silver hexafluorotitanate (Ag2TiF6) (P-31m) by MS2 => mean electron mass 0.72 m_e
AuSr2O2Br (R-3m) by SG4 => mean electron mass 0.62 m_e
PdRb2ClF2Br (Amm2) by PBEsol (remark: doubtful) => mean electron mass 0.82 m_e
Zn3CdMgTe5 (R3m) by PBEsol => mean electron mass 0.09 m_e
Ca4TeSe3 (R-3m) by AM05 => mean electron mass 0.38 m_e
InAl5P6 (P3m1) by r2SCAN => mean electron mass 0.40 m_e
ScInN2 (P4mm) by LMBJ => mean electron mass 0.46 m_e
SrMgNI (P-6m2) by PBEsol => mean electron mass 0.20 m_e
Ca2HFCl2 (P-4m2) by PBEsol => mean electron mass 0.59 m_e
B2NP (P3m1) by r2SCAN => mean electron mass 0.41 m_e
Li3Cs3Sb2 (R-3m) by WC => mean electron mass 0.18 m_e
TaBa2ScO6 (Amm2) by r2SCAN (remark: doubtful: two programs disagree under PBEsol) => mean electron mass 0.68 m_e
Na4H2O2BrCl (Pm) by r2SCAN => mean electron mass 0.41 m_e
Al3CuP2S2 (P-4m2) by HSE06 (remark: doubtful) => mean electron mass 0.40 m_e
HgPb2S2Se (P-3m1) by OFR2 => mean electron mass 0.21 m_e
YIn2Cu3O6 (C2/m) by SOGGA => mean electron mass 0.61 m_e
CuSCO3F3 (R-3) by r2SCAN+D3(BJ) => mean electron mass 1.03 m_e
chalcopyrite lithium thioindate by TASK => mean electron mass 0.47 m_e
In4SeS5 (Cm) by optB88-vdW (remark: doubtful) => mean electron mass 0.43 m_e
Ba3Ga2O6 (I4/mmm) by MS1 => mean electron mass 0.35 m_e
Mg2SrAsP (P3m1), periodic 1/1 multilayer by LDA => mean electron mass 0.37 m_e
Li2TlBiBr6 (R-3) by LDA (remark: doubtful) => mean electron mass 0.55 m_e
K2TeSOF4 (Cm) by r2SCAN => mean electron mass 1.02 m_e
ZrTe2S6 (C2/m) by r2SCAN+D3(BJ) (remark: doubtful) => mean electron mass 0.45 m_e
GaInAs2O8 (C2) by mTASK => mean electron mass 0.55 m_e
GaIn3Te4 (R3m) by r2SCAN+D3(BJ) (remark: doubtful) => mean electron mass 0.11 m_e
NaKCsAs (P-3m1) by PBEsol => mean electron mass 0.12 m_e
LaCsSe2 (P-3m1) by r2SCAN => mean electron mass 0.64 m_e
Na2ZnSiSe2S2 (C2) by optPBE-vdW => mean electron mass 0.26 m_e
Mg2SeTe (P4/mmm) by r2SCAN => mean electron mass 0.26 m_e
Al2GaP3Ge3S3 (P31m) by HSE06+D3(BJ) => mean electron mass 0.41 m_e
Hf4Ir4BiSb3 (P-43m) by r2SCAN-L => mean electron mass 0.12 m_e